Calculated properties

crystal  symmetry  system  method  remark  result
gas-phase reaction e + TaF4(OH) → TaF3(OH) + F⁺ + 2e  -  -  CCSD(T)//ωB97X-D3(BJ)  not checked against measurements  minimum energy thermochemically required for the reaction at 0 K 23.37 eV
alpha-aluminum(III) oxide  R-3c, No. 167  Cu–Ca complex (Cu(i)–Ca(Al)), charge +2, spin 1, about C1 symmetry, nucleus: Ca with 6 O at 2.05 to 2.33 Å, part of the defect, 3.88 Å from the atom with the most spin  DFT-HSE06  the isotropic part lacks core polarization  ⁴³Ca Fermi contact coupling -0.35 MHz; anisotropic ⁴³Ca hyperfine constant b (A∥ = a + 2b) -0.32 MHz
Ge(100)-2×1 surface saturated with H–Ge–Ge–OH dimers, all oriented the same way within a row  -  surface O atom (bonded to Ge, and to Hf of the adsorbate; 0.1 Å above the adsorbate-free surface's top heavy atom) beside reacted Hf(NMe2)4 (turned into C8H26HfN4O (with H2O from the slab, on Ge and O)), θ = 0.78 nm⁻²  r²SCAN+rVV10  other products may be lower  bond distance R(O–Ge) 1.74 angstrom; O(surface)-Hf(adsorbate) bond distance 2.09 angstrom
α-quartz SiO2(10-10) with 7.6 vicinal silanols per nm², after adsorbing 3.1 HCl per nm²  -  cell area 1.31 nm²  rev-vdW-DF2//r²SCAN+rVV10  -  E_vac(modified) − E_vac(unmodified), each relative to the potential deep in the slab 0.13 eV
gallium monoarsenide  -  H–Si complex (H(i)–Si(Ga)), charge +1, spin 1/2, about C3v symmetry, nucleus: Ga with 4 As at 2.44 to 2.46 Å, 6.8 Å from the atom with the most spin, mean of 3 alike  r²SCAN on HSE06 geometries  this charge is never the stable one; the isotropic part lacks core polarization; in a test radical the isotropic part was over 25% off the all-electron value  isotropic hyperfine parameter a(⁶⁹Ga) 30.9 MHz; Ga-69 dipolar hyperfine constant A_dip (A∥ = A_iso + 2A_dip) 1.83 MHz
non-crystalline In–Ga–Zn oxide with [In]:[Ga]:[Zn] = 2:1:2  -  In atom (with a share of the trapped electrons; neighbours O at 2.20, 2.21, 2.28, 2.36 and 2.38 Å; nearest metal In at 2.85 Å; 2.12 Å from the defect) at an O vacancy holding one H (charge -1; as H on metal; the missing O was bonded to 2 In and 2 Zn; nearest metals In at 2.0 Å, Zn at 2.0 Å, In at 2.1 Å, Zn at 2.3 Å and Ga at 3.4 Å)  LAK on r²SCAN geometries  such values missed their lab check, which had only other elements; a learned potential made the glass; it may ionize in a larger cell; metals trap two of the electrons, and in HSE06 such forms are almost never as stable as charge +1  indium-115 quadrupolar coupling C_Q -259 MHz; EFG asymmetry parameter η 0.77
clean AlN(10-10) slab  -  surface N atom (bonded to 3 Al, and to Ta of the adsorbate; 0.1 Å above the adsorbate-free surface's top heavy atom) beside reacted TaCl5 (split into Cl4Ta (on Al and N) and Cl (on Al)), θ = 1.08 nm⁻²  r²SCAN+rVV10  other products may be lower  N-Al bond length (min) 1.90 angstrom; largest bonded N–Al distance 1.97 angstrom; N(surface)-Ta(adsorbate) bond distance 2.07 angstrom
hexagonal La2O3  P-3m1  Y on La's site next to Zr on La's site, charge 0, spin 1/2, about Cs symmetry, nucleus: Y with 6 O at 2.25 to 2.41 Å, part of the defect, 3.95 Å from the atom with the most spin  DD-PBE0 on HSE06 geometries  this charge is never the stable one  net spin within the atom's Voronoi cell 0.004 electrons
niobium(III) nitride  P-6m2, No. 187  bound O–vacancy pair, with the vacancy on the Nb site,, O with 2 Nb and 4 N neighbors, incl. Nb vacancy formation, μ_O from H2O with H2 as product, μ_Nb from pure Nb  r²SCAN+rVV10 on rescaled r²SCAN geometries  not checked against measurements  E_sol (no ZPE) 5.59 eV; solution energy E_sol with r²SCAN ZPE 5.39 eV
pristine Ir(111)  -  C atom (bonded to N and 3 C; one of 2 alike) of intact adsorbed W(NtBu)2(NMe2)2, θ = 0.63 nm⁻²  RPBE ΔSCF on r²SCAN+rVV10 geometries  its lab check passed, but had no case like this; a charge-transfer final state, so the main line may lie higher  C 1s binding energy (referenced to the Fermi level, calibrated to one measured line) 286.14 eV
B1 lead monosulfide  -  Li at the Pb position (Li(Pb))  DD-RSH-CAM + a hydrogenic model with r²SCAN's band mass  spin-orbit coupling matters here, and is left out; this method missed its lab check  (0/1-) level relative to the valence band maximum 0.00 eV; (0/1-) level's depth below the conduction band minimum 0.59 eV
Hf(cyclo[CCHCHCHCH])CpCl2 adsorbed on Hf/N-terminated HfN(100)  -  -  r²SCAN+rVV10//rev-vdW-DF2  the same calculation in rev-vdW-DF2 missed its lab check  formation energy ΔEf with respect to solid hafnium and gaseous CH4, HCl and H2 4.04 eV
non-crystalline In-Ga oxide of metal composition In:Ga = 3:1  -  O atom (bonded to 4 In at 2.10 to 2.23 Å), no defects, quench #8  DFT-r2SCAN  such values missed their lab check; a learned potential made the glass  C_Q (e²qQ/h) of ¹⁷O -2.63 MHz; EFG asymmetry parameter η 0.86
bare monoclinic-phase HfO2 (001) substrate  -  C atom (bonded to 2 H, C and Al, and to Hf of the surface) of intact adsorbed AlEt3, θ = 0.95 nm⁻²  r²SCAN ΔSCF on r²SCAN+rVV10 geometries  not checked against measurements; the surface is metastable, as it has a lower form; at best metastable, as a reacted form is lower  core-level shift (CLS) of C 1s relative to carbon bonded to 2 H, one C and one Al in the free AlEt3 molecule -0.02 eV; initial-state C 1s CLS referenced to C bonded to 2 H, C and Al in AlEt3 vapor 1.41 eV; ΔEFS, final-state C 1s shift relative to C with 2 H, C and Al neighbours in free triethylaluminium -1.43 eV
metathesis reaction Ru(CH3)F4 + Al(CH3)3 → Ru(CH3)2F3 + Al(CH3)2F in the gas phase  -  -  PW6B95-D3(BJ)//ωB97X-D3(BJ)  not checked against measurements  enthalpy of reaction at 298 K -140.0 kJ mol⁻¹
H_i point defect near the interface of a-Al2O3 on a-SiO2  -  site in a-SiO2 at 4.7 Å from interface no. 1, bound to 1 O in the +1 state and to 1 Si in the -1 state  DFT-r2SCAN  one site in one model; includes a wider rearrangement of the stack; not converged with the cell's size; the same calculation in HSE06 missed its lab check  (+1/-1) charge transition level above the VBM of amorphous Al2O3 3.16 eV
tantalum disilicide  P6_222, No. 180  vacancy-mediated Hf diffusion, substitutional on the Ta site, paired with V_Ta  PBEsol on r²SCAN geometries  the same calculation in r2SCAN missed its lab check; an upper bound  diffusion activation energy at constant vacancy concentration 5.59 eV
WO3(001) (monoclinic, clean surface)  -  band of the antisymmetric Mo-O stretch of O bonded to Mo and W (mixed with the W-O stretch of O bonded to Mo and W; one mode per cell) at the reacting site after the step MoO2Cl2 → MoO2Cl* + Cl*, simulation cell of 1.1 nm²  r²SCAN+rVV10  such values missed their lab check in r2SCAN+rVV10; the product may have lower forms; less sure, as it couples to atoms that were held  harmonic vibrational frequency 791 cm^-1
adlayer of EtCp on Al-terminated NiAl(100)  -  A = 1.49 nm²  rev-vdW-DF2  not checked against measurements; a forced packing, past saturation  adlayer formation energy per adsorbate at 5.4/nm², with gaseous CH4 and H2 as reference states 6.77 eV
single Pd adatom at an A step (with a square microfacet) of Ag(111)  -  -  transition-state theory on r²SCAN+rVV10  this method missed its lab check on barriers  per-path rate constant for hopping along the foot of the step at 25 °C 69000 s⁻¹; per-path rate constant for hopping along the foot of the step at 100 °C 2.4e+06 s⁻¹; per-path rate constant for hopping along the foot of the step at 250 °C 1.4e+08 s⁻¹; per-path rate constant for hopping along the foot of the step at 400 °C 1.3e+09 s⁻¹
non-crystalline Ga-Zn oxide of metal composition Ga:Zn = 1:5  -  O atom (bonded to 4 Zn; 3.13 Å from the defect) at an O vacancy holding two H (charge 0; as two H on metals; the missing O was bonded to 4 Zn; nearest metals Zn at 2.0 Å, Zn at 2.1 Å, Zn at 2.4 Å, Zn at 2.8 Å and Zn at 2.9 Å)  DFT-r2SCAN  not checked against measurements; a learned potential made the glass; includes a lasting rearrangement of the glass; with the core hole its sign may differ  O 1s binding energy shift in the initial-state approximation, relative to the O mean in the pristine film -0.07 eV; initial-state ΔBE(O 1s) vs. the same atom without the defect -0.28 eV
non-crystalline In–Ga–Zn oxide with [In]:[Ga]:[Zn] = 4:2:3  -  O atom (bonded to 1 In, 1 Ga and 1 Zn; to 2 In, 1 Ga and 1 Zn without the defect; 3.54 Å from the defect) at an O vacancy with one H 2.8 Å away (charge -1; as H on metal; the missing O was bonded to 3 In; the metals nearest to the vacant site are In at 1.9 Å, In at 2.0 Å, In at 2.5 Å, In at 3.1 Å and In at 3.2 Å)  LAK on r²SCAN geometries  such values missed their lab check; a learned potential made the glass; metals trap two of the electrons, and in HSE06 such forms are almost never as stable as charge +1  C_Q (e²qQ/h) of ¹⁷O 2.85 MHz
gallium monophosphide  -  Ta at the Ga position (Ta(Ga)), charge 0, spin 1, about Td symmetry, nucleus: Ta with 4 P at 2.42 to 2.43 Å, part of the defect and with the most spin  DFT-HSE06  transition-metal guests' couplings missed their lab check; the orbital term is left out, and may be large; the isotropic part lacks core polarization; in a test radical the isotropic part was over 25% off the all-electron value  ¹⁸¹Ta anisotropic hyperfine parameter b (A∥ = a + 2b) 0.00 MHz
gaseous PtMe3(NH2)⁻  -  doublet, anion of: amidotrimethylplatinum  ωB97X-D3(BJ)  -  zero-point energy 3.589 eV